Simulation summary

orthorhombic dinickel silicide
functional: HSE
remark: not checked against measurements
S$_F$, summed over both spins: 25.6 Å⁻²
average carrier speed at the Fermi level: 6.53 ×10⁵ m/s
DOS at E$_F$: 0.346 states/(eV atom)

ScPd (Pm$\bar{3}$m)
functional: HSE
remark: not checked against measurements
S$_F$, summed over both spins: 39.1 Å⁻²
average carrier speed at the Fermi level: 8.77 ×10⁵ m/s
DOS at E$_F$: 0.509 states/(eV atom)

Ru$_2$B$_3$ (P6$_3$/mmc)
functional: r²SCAN + SOC
remark: not checked against measurements
S$_F$, summed over both spins: 20.7 Å⁻²
average carrier speed at the Fermi level: 7.21 ×10⁵ m/s
DOS at E$_F$: 0.187 states/(eV atom)

CaNi$_2$Si$_2$ (I4/mmm)
functional: r²SCAN + SOC
remark: not checked against measurements
S$_F$, summed over both spins: 32.1 Å⁻²
average carrier speed at the Fermi level: 5.82 ×10⁵ m/s
DOS at E$_F$: 0.541 states/(eV atom)

V$_2$GaC MAX phase
functional: LAK
remark: not checked against measurements
S$_F$, summed over both spins: 25.7 Å⁻²
average carrier speed at the Fermi level: 3.96 ×10⁵ m/s
DOS at E$_F$: 0.580 states/(eV atom)

fcc Ir (Fm-3m)
functional: GGA-PBEsol
remark: not checked against measurements
S$_F$, summed over both spins: 83.0 Å⁻²
average carrier speed at the Fermi level: 8.66 ×10⁵ m/s
DOS at E$_F$: 0.885 states/(eV atom)

ScCo2Si2 (I4/mmm)
functional: r²SCAN
remark: not checked against measurements
S$_F$, summed over both spins: 21.2 Å⁻²
average carrier speed at the Fermi level: 5.05 ×10⁵ m/s
DOS at E$_F$: 0.410 states/(eV atom)

ZrNi2Al5 (I4/mmm)
functional: TASK
remark: not checked against measurements
S$_F$, summed over both spins: 17.9 Å⁻²
average carrier speed at the Fermi level: 6.36 ×10⁵ m/s
DOS at E$_F$: 0.267 states/(eV atom)